- Zr$_5$BN$_4$ (C2/m): r2SCAN formation enthalpy -1.71 eV per atom
- Nb$_2$CAs MAX phase(20$\bar{2}$1) (P6$_3$/mmc): r2SCAN surface energy σ 1.92 J/m2
- rutile tantalum dioxide: r2SCAN A({001})/A$_{total}$ from the Wulff construction 0.0 %
- RbCrF6 (R-3): r2SCAN+U theoretical band gap 0.88 eV
- SrEr$_2$O$_4$ (Pnma): HSE06 (remark: 4f levels left out) theoretical band gap 5.33 eV
- HfTaPd$_6$(20$\bar{2}$1) (P6$_3$/mmc): r2SCAN surface energy σ 1.99 J/m2
- Ca$_4$As$_3$ (Pbam), H interstitial: the study of a defect (r2SCAN+rVV10, against HSE06's band edges, with one trapped carrier's self-interaction removed) mid-gap defect formation energy in the most favourable chemical-potential limit 0.86 eV
- SmZrPt6 (Fm-3m): r2SCAN rigidity modulus 88 GPa, modulus of elasticity in tension 232 GPa
- hydrogen hexatitanate (Ti$_6$O$_{11}$(OH)$_2$) (C2/m): r2SCAN density 3.26 g/cm3, energy relative to competing phases 36 meV per atom, energy of cohesion 6.27 eV per atom
- V$_5$Se$_8$ (C2/m): r2SCAN+rVV10 site magnetic moment (max.) 2.10 Bohr magnetons, net magnetization 0.00 T, magnitude of the spin polarisation P at the Fermi energy 0.00 %
- chalcopyrite CuBSe$_2$: r2SCAN density 5.71 g/cm3, energy relative to competing phases 42 meV per atom, energy of cohesion 3.97 eV per atom
- K$_4$Bi$_2$O$_5$ (P$\bar{1}$): HSE06 theoretical E$_g$^dir 3.79 eV, theoretical E$_g$ (with SOC) 3.70 eV
- Na$_2$HgSiTe$_4$ (I$\bar{4}$2m): an optimally tuned hybrid (PBE-based) tuned short-range Hartree–Fock exchange fraction 31.3 %, quadratic spread of the Wannier function used to tune the functional 3.05 Å²
- Cd$_2$ZnSe$_3$ (Imm2): r2SCAN density 5.48 g/cm3, energy relative to competing phases 9 meV per atom, energy of cohesion 2.65 eV per atom
- Ca$_8$Mn$_{15}$CoSb$_{16}$ (Cm): r2SCANh theoretical band gap 0.65 eV
- Hf2(CN2)N2 (P-3m1): r2SCAN energy separation to the next conduction band at the CBM 1.35 eV, smallest energy separation to the next band among states near the valence band maximum 0.63 eV, effective hole mass m$_h$* along the direction of smallest mass 0.66 m_e, largest principal effective mass of holes 3.16 m_e, depth of the highest opposite-spin valence state below the valence band maximum 0.00 eV, VB1–VB2 splitting at the VBM 0.80 eV
- NaLi$_2$ScBr$_6$ (C2): r2SCAN+rVV10 density 3.57 g/cm3, energy relative to competing phases 4 meV per atom, energy of cohesion 3.57 eV per atom
- Hg$_2$Ge$_2$As$_3$P(110) (C2): r2SCAN+rVV10 surface energy σ 0.67 J/m2
- AgMg2GaSe4 (I-42m), (102) surface: r2SCAN+rVV10 surface energy σ 0.58 J/m2
- CdZn$_4$Te$_5$(130) (I$\bar{4}$): r2SCAN surface energy σ 0.41 J/m2
- Lu$_7$Bi$_8$HfO$_{32}$(121) (I4): r2SCAN surface energy σ 1.19 J/m2
- La$_3$Ni$_4$Ga$_4$(211) (I$\bar{4}$3m): r2SCAN surface energy σ 1.25 J/m2
- InRuO$_4$ (P2$_1$/c): r2SCAN theoretical band gap 0.63 eV
- SrNb$_{15}$N$_{20}$ (Cm): r2SCAN formation enthalpy -1.14 eV per atom
- Ni5SiB (P4/nbm): r2SCAN net magnetic moment μ 0.00 Bohr magnetons per atom
- Ti$_4$MoC$_4$ (I4/m), magnesium dissolved at low concentration: r2SCAN E$_{sol}$(Mg) 0.80 eV, enthalpy of dissolution per Mg atom at saturation 0.80 eV, relaxation volume of the Mg solute 3.0 Å³
- CuGaOSe (P21/c): r2SCAN net magnetic moment μ 0.00 Bohr magnetons per atom
- defect chalcopyrite zinc gallium selenide (I$\bar{4}$): r2SCAN's bands and phonons, by Fröhlich's formula dimensionless Fröhlich carrier–phonon coupling (greater of α$_e$ and α$_h$, r²SCAN phonons) 0.8
- Al$_{17}$O$_{21}$N$_3$ (P1), Cr substitutional on Al: the study of a defect (r2SCAN, against HSE06's band edges) mid-gap defect formation energy in the most favourable chemical-potential limit 0.72 eV
- Na$_2$VO$_3$ (C2/m): r2SCAN+rVV10 (remark: the magnetic order is undecided) site magnetic moment (max.) 0.81 Bohr magnetons, net magnetization 0.18 T, energy advantage of parallel spin alignment over the best alternative arrangement 0.0 meV per magnetic atom
- Si$_2$Se (Cmcm): PBEsol net magnetic moment μ 0.00 Bohr magnetons per atom
- LaMgAl$_3$O$_7$ (Cmm2): r2SCAN high-frequency dielectric constant ε$_∞$ (r2SCAN) 3.14